vdW-DF2 run on H(ads) on bare ZrN(100), atomic adsorption, coverage 0.73 per nm² finished: shortest interfacial H-Zr bond, adsorbate H to substrate Zr = 1.94 Å